First-principles data

At the r2SCAN level, Mg6HfAlB4 in P-6m2 shows a magnetic moment of 0.00 μB/atom.
At the r2SCAN level, TaVN2 in P-6 (remark: the magnetic order is undecided) shows a magnetic moment of 0.00 μB/atom.
According to rev-vdW-DF2, SnSb2Br2 in R-3m has a magnetic moment of 0.00 μB/atom.
According to r2SCAN+D4, antimony(III) oxyfluoride in Aem2 has a magnetic moment of 0.00 μB/atom.
At the r2SCAN+rVV10 level, Cs2LiPO4 in Cmc2_1 shows a magnetic moment of 0.00 μB/atom.
At the r2SCAN level, RbZnSb2 in P2_1/c shows a magnetic moment of 0.00 μB/atom.
At the r2SCAN level, SrPd2As2 in I4/mmm shows a magnetic moment of 0.00 μB/atom.
At the r2SCAN level, LiTi2SbO6 in R3 shows a magnetic moment of 0.00 μB/atom.
According to r2SCAN+rVV10, thallium oxychloride in R-3m has a magnetic moment of 0.00 μB/atom.
According to r2SCAN, Ba2Y5Mg6 in I4/mmm (remark: the magnetic order is undecided) has a magnetic moment of 0.04 μB/atom.
At the r2SCAN level, ZrOsAs in P-62m shows a magnetic moment of 0.00 μB/atom.
At the r2SCAN+rVV10 level, LiIn3 in Pm-3m shows a magnetic moment of 0.00 μB/atom.
According to r2SCAN, CsKLi12S7 in P-6 has a magnetic moment of 0.00 μB/atom.
According to r2SCAN, Pd2CdZn in Cmmm has a magnetic moment of 0.00 μB/atom.
At the r2SCAN level, CaRuAsF in P4/nmm shows a magnetic moment of 0.00 μB/atom.
At the r2SCAN level, AuTl2 in I4/mcm shows a magnetic moment of 0.00 μB/atom.
According to PBEsol, Ca3Tb2Si3O12 in Ia-3d (remark: 4f moments left out) has a magnetic moment of 0.00 μB/atom.
At the r2SCAN level, Pt2CuGa in Cmmm shows a magnetic moment of 0.00 μB/atom.
According to r2SCAN, LiCeRh2P2 in P-3m1 has a magnetic moment of 0.00 μB/atom.
At the r2SCAN level, CeThO4 in I4_1/amd shows a magnetic moment of 0.00 μB/atom.
At the HSE06+D3 level, KLi2(CO3)F in P6_322 shows a magnetic moment of 0.00 μB/atom.
According to r2SCAN+rVV10, Tl3SeI in Cmcm has a magnetic moment of 0.00 μB/atom.
At the r2SCAN level, Ba2CuO2F in R-3m shows a magnetic moment of 0.00 μB/atom.
At the r2SCAN+rVV10 level, K2In2Al3F13 in P2/m shows a magnetic moment of 0.00 μB/atom.